rock salt magnesium oxide, Ag_Mg center, charge 0, spin 1/2, about D4h symmetry, nucleus: Mg with 6 O at 2.08 to 2.10 Å, 4.22 Å from the atom with the most spin, mean of 2 alike; PBEsol on HSE06 geometries (remark: the isotropic part lacks core polarization); A_iso(²⁵Mg): -3.04 MHz; b(²⁵Mg) = (A∥ − a)/2: -0.49 MHz